Computed values

Q: What does DFT-PBEsol give for Nb4VC5 (space group R-3m) (at 6 GPa)?
A: The ΔV/V is -1.797 %.

Q: What does rigid-ion Morse (force field) give for Mg2SiO4 (space group P-3m1)?
A: The lowest Γ-point phonon frequency excluding acoustic modes (imaginary reported as negative) is 110.8 cm⁻¹.

Task: estimate the DFT-PBE result for AuLi (space group P6<sub>3</sub>/mmc).
Answer: volume per atom 19 A^3/atom

Task: estimate the DFT-PBEsol result for Ga3AlN4 (space group Cm) (+3% uniaxial strain along [001]).
Answer: hole effective mass m<sub>h</sub>* harmonically averaged over directions 0.553 m0, strain energy E<sub>s</sub> 8.993 meV atom⁻¹ and uniaxial stress (tension positive) 8.780 GPa

Task: estimate the DFT-PBEsol result for Ge<sub>2</sub>Ni (space group Cmce).
Answer: N(E) within ~0.4 eV of E<sub>F</sub> 0.369 states/eV per atom

Task: estimate the DFT-PBEsol result for HfS<sub>8</sub>Zr<sub>3</sub> (space group P-43m).
Answer: electron effective mass 0.36 m0

Q: What does LDA+U give for Mn<sub>5</sub>O<sub>12</sub>Sb (space group C2/m) (+3.6% biaxial strain in (001), no Poisson relaxation)?
A: The maximum local spin moment is 3.496 Bohr magnetons.

Q: What does DFT-PBE give for NbO<sub>4</sub>Ti (space group P2<sub>1</sub>) (with the lattice vectors of YNbO<sub>4</sub>)?
A: The calculated band-gap energy is 0.0 eV.

Q: What does DFT (r2SCAN) give for Ba<sub>2</sub>O<sub>6</sub>SnZr (space group Fm-3m) (remark: without LO-TO splitting)?
A: The highest optical phonon frequency at Γ is 776 cm⁻¹.

Task: estimate the PBE+D3 result for Sr2Hg4TlIn (space group R-3m).
Answer: volume per atom 28 A^3/atom

Q: What does DFT (LDA) give for a sheet of Ga2Se2Te (on the lattice of Sb2Se2Te) (remark: doubtful)?
A: The N(E) within ~0.2 eV of E<sub>F</sub> is 0.549 states/eV per atom.

Task: estimate the PET-OMAD-S+D3(BJ) (machine-learned potential) result for AlAsGa<sub>3</sub>P<sub>3</sub> (space group R3m) (+3% biaxial strain in (0001), no Poisson relaxation).
Answer: strain energy E<sub>s</sub> 20.88 meV atom⁻¹ and average in-plane stress (σ<sub>xx</sub> + σ<sub>yy</sub>)/2 (tensile > 0) 5.198 GPa